DFT results

Within r2SCAN+rVV10, a 2D form of HfSn₂S₄Se₂ [C2/m, #12] (2-layer-thick film) is found to have an ionization potential of 6.35 eV.
Neutral Ir on the Zr site in Zr₃IrGa₅ [P31m, #157] (27 atoms/cell) was studied in optPBE-vdW, where its density of states within about 0.4 eV of the Fermi level equals 0.452 states/eV per atom.